Computed values

1. Ti<sub>3</sub>W (space group No. 223): HSEsol+SOC theoretical E<sub>g</sub> 0.0 eV
2. stannite-type Cu<sub>2</sub>ZnGeTe<sub>4</sub>, uniaxial strain ∥ [110]: -4.5%: r2SCAN elastic strain energy 12.79 meV per atom, uniaxial stress σ (positive in tension) -3.414 GPa
3. tetragonal FH₂K₂Rb (space group I4/mmm, no. 139), ε_biax = +0.75% in the (001) plane: PBEsol (remark: without LO-TO splitting) highest optical phonon frequency at Γ 743 cm^-1
4. CdInGaTe4 (space group I-4): r2SCAN directional harmonic mean hole mass ⟨1/m<sub>h</sub>*⟩⁻¹ 0.275 mₑ, Voigt–Reuss–Hill shear modulus 16.23 GPa, modulus of elasticity (Hill average) 40.84 GPa, C<sub>11</sub> 41.62 GPa, C<sub>12</sub> 21.75 GPa
5. Ta<sub>4</sub>N<sub>3</sub> (space group No. 139), uniaxial strain ∥ [001]: +1.6%: r²SCAN+SOC theoretical E<sub>g</sub> 0.0 eV
6. Sr<sub>2</sub>CaAl<sub>3</sub> (space group No. 123), cell parameters taken from Sr<sub>2</sub>CaMg<sub>3</sub>: HSE06 theoretical E<sub>g</sub> 0.0 eV
7. HfNbV<sub>4</sub> (space group No. 216): r2SCAN lowest optical phonon frequency at Γ (imaginary shown as negative) 110.1 cm^-1
8. YTi2InC (space group P4/mmm): PBEsol C<sub>33</sub> 260.6 GPa, C<sub>44</sub> 64.42 GPa, direction-averaged Drude plasma frequency 3.030 eV, Drude plasma frequency for light polarized in the basal plane 2.955 eV, ħω_p,c 3.175 eV, orientation-averaged ρλ product 15.79 10⁻¹⁶ Ω m²